Simulation summary

compound & symmetry & case & functional & result \\
\hline
Ti$_3$CN$_2$ & #164 & (10$\bar{1}$0) surface plane, 10.5-Å-thick slab & DFT-PBEsol & D(E) averaged from about 0.2 eV below to about 0.2 eV above E$_F$ 0.410 states/eV per atom \\
Pb$_4$CdTe$_5$ & #87 & - & DFT-PBEsol & volume per atom 32.1 Å³ per atom \\
hcp La & P63/mmc & (0001) surface, 14.9 Å film & DFT-r2SCAN & average distance from each atom to its closest neighbor 3.685 Å; separation of the film's two opposite outermost atomic planes 12.02 Å; closest atom–atom distance 3.655 Å \\
LiIrGa$_2$ & - & (110) film, ≈8 Å thick, Li → Ag substitution at the outermost Li sites & RPBE & D(E) averaged from about 0.2 eV below to about 0.2 eV above E$_F$ 0.438 states/eV per atom \\